Simulation summary

Within r2SCAN, Gd3WO9B (space group No. 173) is found to have a density ρ of 7.84 g/cm³, a decomposition energy (negative if stable) of -4 meV per atom and an energy of cohesion of 6.97 eV/atom.
Al3Nb3C (space group No. 227) was studied in HSE06, where its theoretical VBM–CBM gap equals 0.0 eV.